Within DFT-r2SCAN, V5Mo4Ni [P4/mmm] is found to have a real permittivity ε′ at 633 nm of -4.3 and an ε″(633 nm) of 28.
La₂CuAl₇ [P4mm] was studied in DFT-r2SCAN, where its shear modulus equals 51.3 GPa, its modulus of elasticity in tension equals 127 GPa, its ν equals 0.23, its ρ equals 4.33 g/cm^3, its bulk modulus equals 79.2 GPa and its A^U equals 0.21.
Within r²SCAN+U, Mg₂CrTa₂O₈ [P1̄] is found to have a bulk elastic modulus of 128 GPa.
Sc₃PtGe₃ [C2/m] was studied in DFT-r2SCAN, where its D(E_F) equals 0.42 per eV per atom.
Within r²SCAN+rVV10, K3I2Br [P-3m1] is found to have a formation energy relative to the convex hull of 5 meV per atom, a cohesive energy of 2.98 eV per atom, a ρ of 3.11 g/cm^3 and a ΔH_f (incl. SOC) of -1.773 eV per atom.
Within DFT-r2SCAN, TlBa₂LaO₅ [Cmc2₁] is found to have a density of states effective mass for electrons of 0.42 mₑ, an effective density of states in the conduction band at room temperature of 6.9e+18 cm⁻³, an energy separation between the two lowest conduction bands of 0.81 eV, a hole effective mass m_h* of 3.6 mₑ, a m*_DOS,h of 9.4 mₑ and an effective density of states in the valence band at room temperature of 7.3e+20 cm⁻³.
Within r²SCAN+rVV10, C₁₄H₁₄B₂N₂O₁₂Pt [P1̄] is found to have an abs(C_Q) for B of 2.90 MHz and a highest nuclear quadrupole resonance frequency of boron of 1.47 MHz.
Within r²SCAN+rVV10, TlMnSbTe₃ [P2₁/m] is found to have a mean atomic volume of 33.1 A^3/atom.